Calculated properties

Formula  System  Theory  Remark  Result
methyl-terminated amorphous SiO$_2$ with residual OH (2.8 Si-CH$_3$ and 1.4 OH per nm²), a model of SiOCH  reaction O-H* + Ru(EtCp)2 → O-Ru(EtCp)* + EtCpH (Ru(EtCp)2 = bis(ethylcyclopentadienyl)ruthenium) at a full inhibitor layer of butylphosphonic acid (bound by BuPO3H2 + OH* → PC4H10O3* + H2O; 0.7 per nm²), 1.45 nm² surface unit cell, gas-phase pressure of 10 Pa  transition-state theory on rev-vdW-DF2//r2SCAN+rVV10  not checked against measurements; one patch of a glass that a learned potential made; the slab may have a lower form; with estimated vibrations  log10 of the rate constant of the reaction from the adsorbed state in s⁻¹ (250 °C) -10.3
amorphous Si$_3$N$_4$ with 4.3×10¹⁴ cm⁻² NH$_2$ and 4.3×10¹⁴ cm⁻² NH  reaction [C11H19O2]* + MoCl5 → Cl* + [C11H19O2]MoCl4 at a full inhibitor layer of 2,2,6,6-tetramethyl-3,5-heptanedione (enol) (bound by Hthd + NH2* → C11H19O2* + NH3; 1.7 per nm²), less one molecule per cell,, 1.16 nm² surface unit cell, gas-phase pressure of 10 Pa  transition-state theory on HSE06-D3(BJ)//r2SCAN+rVV10  not checked against measurements; a higher saddle may lie on the way; from a constrained structure, not a true saddle; its edge-sharing tetrahedra may be unusually reactive; its electronic state is in doubt; one patch of a glass that a learned potential made; the adsorbed precursor is ionized, so this holds only at about one per cell; the reference layer relaxed to a lower form; the slab has a lower form; with estimated vibrations  log10 of the rate constant of the reaction from the adsorbed state in s⁻¹ (400 °C) -18.0
amorphous Al2O3 with 7.2 OH per nm²  reaction [C6H6N]* + GaMe3 → Me* + [C6H6N]GaMe2 (GaMe3 = trimethylgallium) at a full inhibitor layer of aniline (bound by aniline + OH* → C6H6N* + H2O; 4.5 per nm²), 1.11 nm² cell, gas at 10 Pa  transition-state theory on rev-vdW-DF2//r2SCAN+rVV10  not checked against measurements; from a constrained structure, not a true saddle; one patch of a glass that a learned potential made; the slab has a lower form; with estimated vibrations  log10 of the rate constant of the reaction from the adsorbed state in s⁻¹ (250 °C) -14.9
amorphous HfO$_2$ film surface with an areal OH density of 6.7/nm²  reaction [C6H13S]* + HfCl4 → Cl* + [C6H13S]HfCl3 at a full inhibitor layer of hexanethiol (bound by HexSH + OH* → C6H13S* + H2O; 4.2 per nm²), less one molecule per cell,, 1.19 nm² surface unit cell, gas-phase pressure of 10 Pa  transition-state theory on ωB97M-V//r2SCAN+rVV10  not checked against measurements; a lower path may exist; from a constrained structure, not a true saddle; one patch of a glass that a learned potential made; the products lie above the transition state; the top may be a constrained point on the way into the layer; with estimated vibrations  log10 of the rate constant of the reaction from the adsorbed state in s⁻¹ (250 °C) -2.0
pristine Mo(110)  reaction Hf(NMe2)4 → Hf(NMe2)3* + NMe2* (Hf(NMe2)4 = tetrakis(dimethylamido)hafnium) at a full inhibitor layer of 3-hexyne (bound by hexyne → C6H9* + ½ H2; 3.3 per nm²), 1.54 nm² surface unit cell, gas-phase pressure of 10 Pa  transition-state theory on optB88-vdW//r2SCAN+rVV10  not checked against measurements; a structure isn't fully relaxed; from a constrained structure, not a true saddle; with estimated vibrations  log10 of the rate constant of the reaction from the adsorbed state in s⁻¹ (250 °C) -23.6
pristine Ru(0001)  reaction [C4H9S]* + Hf(NEtMe)4 → NEtMe* + [C4H9S]Hf(NEtMe)3 (Hf(NEtMe)4 = tetrakis(ethylmethylamido)hafnium) at a full inhibitor layer of butanethiol (bound by BuSH → C4H9S* + ½ H2; 5.7 per nm²), 1.57 nm² surface unit cell, gas-phase pressure of 10 Pa  transition-state theory on optB88-vdW//r2SCAN+rVV10  not checked against measurements; a surface atom is drawn up, over an unknown barrier; an inhibitor lifts off the surface, over an unknown barrier; from a constrained structure, not a true saddle; with estimated vibrations  log10 of the rate constant of the reaction from the adsorbed state in s⁻¹ (250 °C) -63.0
pristine Cu(111)  reaction HfCp(NMe2)3 → Hf(C5H5)(NMe2)2* + NMe2* (HfCp(NMe2)3 = (cyclopentadienyl)tris(dimethylamido)hafnium) at a full inhibitor layer of ethanol (bound by EtOH → C2H5O* + ½ H2; 4.7 per nm²), less one molecule per cell,, 1.48 nm² surface unit cell, gas-phase pressure of 10 Pa  transition-state theory on optB88-vdW//r2SCAN+rVV10  not checked against measurements; an unconfirmed saddle; includes a rearrangement of the surface; the inhibitors move aside, over an unknown barrier; with estimated vibrations  log10 of the rate constant of the reaction from the adsorbed state in s⁻¹ (250 °C) 6.4
pristine W(110)  reaction AcOH → C2H3O2* + H* (by C-H scission; AcOH = acetic acid), 1.13 nm² surface unit cell, gas-phase pressure of 10 Pa  transition-state theory on rev-vdW-DF2//r2SCAN+rVV10  this method missed its lab check on sticking probabilities; the adsorbed molecule has a nearly broken bond  log10 of the rate constant of the reaction from the adsorbed state in s⁻¹ (250 °C) 5.8